Calculated properties

At the DD-PBE0 on HSE06 geometries level, a Cr_{Al} center in alpha-Al2O3 [R-3c] (charge -1, spin 2, about C1 symmetry, nucleus: O with 3 Al at 1.79 to 1.91 Å and 1 Cr at 2.04 Å, 2.04 Å from the atom with the most spin) shows an isotropic ¹⁷O hyperfine coupling a of -7.84 MHz, an axial ¹⁷O hyperfine coupling b (A∥ = a + 2b) of -0.96 MHz, a quadrupole coupling eQVzz/h of ¹⁷O of 2.39 MHz and a net spin on the atom (in its Voronoi cell) of 0.069 electrons.
At the r²SCAN on HSE06 geometries level, a Lu_{Hf} center in baddeleyite-type HfO2 (charge 0, spin 1/2, about C1 symmetry, nucleus: O with 3 Hf at 2.04 to 2.16 Å, 2.71 Å from the atom with the most spin) (remark: a lower, rearranged state exists; in a test radical the isotropic part was over 25% off the all-electron value) shows an isotropic ¹⁷O hyperfine coupling a of -15.0 MHz and an axial ¹⁷O hyperfine coupling b (A∥ = a + 2b) of -15.2 MHz.